Simulation summary

* wurtzite GaN, point defect N(i), charge +1, spin 1, about Cs symmetry, nucleus: Ga with 4 N at 1.90 to 1.96 Å, 1.96 Å from the atom with the most spin, mean of 3 alike: DD-PBE0 on HSE06 geometries (remark: the isotropic part lacks core polarization) Fermi contact term for ⁶⁹Ga 48.7 MHz, anisotropic part (A∥ − a_iso)/2 of the ⁶⁹Ga hyperfine interaction 11.0 MHz